1. polar orthorhombic hafnia-structured ZrO₂(110) covered by RuAl(110): r²SCAN+rVV10 with HSE06 band edges barrier height ΦBn 2.01 eV
2. NiSi(001) [Pnma]/ZnSe(110) [F4̄3m] Schottky contact: r²SCAN+rVV10 with HSE06 band edges (remark: this method failed a lab check: a barrier's change between two metals on one substrate) barrier height ΦBn 1.14 eV, barrier height ΦBp 1.20 eV